Within r2SCAN+rVV10, the etch step *ReCl2 + *Cl → ReCl3(g) (the Re is an adatom, and takes Cl from the terrace) on Cl-covered Re(0001) (1.0 Cl atoms per nm² on the terrace) (cell area 1.05 nm²) (remark: the open-shell product is less sure) is found to have a zero-point correction to the reaction energy (to the separated products) of -0.04 eV.

The reaction N-H* + SiMe3(NMe2) → N-SiMe3* + HNMe2 (SiMe3(NMe2) = (dimethylamino)trimethylsilane) on aminated (001) facet of monoclinic HfO2 with bridge sites occupied by NH2 at 3.8 groups/nm² and OH at 3.8 groups/nm² (supercell area of 1.06 nm²) was studied in r2SCAN+rVV10 (remark: this method missed its lab check on barriers; a lower path may exist; the slab has a lower form), where its activation barrier (from the adsorbed state) equals 1.54 eV and its transition-state energy (relative to the separated reactants) equals 0.82 eV.

Within rev-vdW-DF2, NH* → H* + N* on NH-precovered Ru(0001) (9.8 NH/nm²) (A = 1.02 nm²) (remark: this method missed its lab check on clean surfaces' barriers; the layer rearranges into a higher form than its reference, and a lower one may exist) is found to have an activation barrier from the adsorbed reactant of 1.17 eV, a reverse activation barrier from the separately adsorbed products of 0.80 eV and an energy of the transition state less that on the clean surface, both relative to the gas of 1.17 eV.

the solution reaction HF + Ge(OH)3(NHGe(OH)3) → Ge(OH)3(NH2) + GeF(OH)3 (solvent: water) (purely implicit solvation in pure water, undissociated molecules at 1 M) was studied in PBE0-D3(BJ)/SMD//B3LYP-D4 (remark: checked against only a few measurements; the continuum hydrates HF too weakly), where its Gibbs energy of reaction at 25 °C equals -40.9 kJ/mol.

An oxygen vacancy paired with oxygen-site carbon in C-type Sc2O3 (at the lowest point of the migration energy curve) was studied in DFT (PBEsol) (remark: a rival form or path lies close; not checked against measurements), where its lowest principal value of the elastic dipole (positive if it expands the crystal) (charge 0) equals -9.7 eV, its middle principal value of the elastic dipole (positive if it expands the crystal) (charge 0) equals 1.4 eV and its highest principal value of the elastic dipole (positive if it expands the crystal) (charge 0) equals 5.7 eV.

polar orthorhombic (Pca21) HfO2 with La on 6.25% of the cation sites and compensating vacancies on 1.56% of the O sites ((001) film at -2% biaxial strain, one quasi-random Hf30La2O63 cell, single domain, axis 1 the long one and 3 along the polarization as counted from fluorite) was studied in r2SCAN+rVV10, where its clamped-ion piezoelectric constant e33 equals 0.62 C/m², its internal-strain part of the piezoelectric constant e33 equals -1.48 C/m² and its clamped-ion elastic constant C33 equals 454 GPa.

Within HISS, aluminum-site iridium in α-Al2O3 (μ_tot(q = -1) = 1 μB, μ_tot(q = -2) = 2 μB) (remark: one charge is never the lowest (negative U); the spin is unsure; such barriers missed their lab check, and real ones can be far lower) is found to have a classical capture barrier from the configuration-coordinate curves (electron capture at charge -1) of 0.01 eV.

the precursor complex in the gas-phase ligand metathesis of Al(CH3)2Cl with AlH3 giving AlH(CH3)2 and AlH2Cl (calculated as a singlet) was studied in PBE0-D3(BJ)//ωB97X-D3(BJ) (remark: not checked against measurements), where its enthalpy at 298 K relative to the separated reactants equals -116.1 kJ/mol.